First-principles data

compound; symmetry; case; method; result
Mo2CoS4; C2/m; +0.5% biaxial strain in the (001) plane; PBEsol; "longest distance from S to its first shell of neighbours 2.549 Å; strain normal to the (001) plane -0.381 %"
Pt2S2SeTe; Cm; -3% uniaxial strain along [010]; PBE+D3(BJ); "longest distance from S to its first shell of neighbours 2.495 Å; mean transverse strain 1.371 %"
emplectite CuBiS2; -; +2.4% biaxial strain in the (001) plane; PBE; longest distance from S to its first shell of neighbours 2.614 Å
W2Mo2SSe7; Pm; +3% biaxial strain in the (001) plane; r2SCAN+D3(BJ); "longest distance from S to its first shell of neighbours 2.440 Å; strain normal to the (001) plane -1.224 %"
NbWMo2S8; Imm2; -0.5% biaxial strain in the (010) plane; r2SCAN+D3(BJ); "longest distance from S to its first shell of neighbours 2.452 Å; strain normal to the (010) plane 0.152 %"